Computed values

HfNbS4 [P2/m] by MN12-SX => theoretical band gap Eg 0.0 eV